compound & space group & system & theory & result \\
\hline
perovskite lanthanum lutetium oxide & - & temperature: 600 & Boltzmann equation in the hybrid HSE06 & average phonon linewidth as a percentage of frequency at 600 K from a BTE calculation at the HSE06 level 12.07 % \\
Te$_4$Zr & No. 124 & temperature: 600 & Boltzmann equation in the hybrid HSE06 & average phonon linewidth as a percentage of frequency at 600 K from a BTE calculation at the HSE06 level 2.77 % \\
CaO$_{10}$P$_2$V$_2$ & No. 43 & temperature: 600 & Boltzmann equation in the hybrid HSE06 & average phonon linewidth as a percentage of frequency at 600 K from a BTE calculation at the HSE06 level 5.20 %; κ$_C$/(κ$_P$ + κ$_C$) at 600 K (phonon BTE, HSE06) 41.61 % \\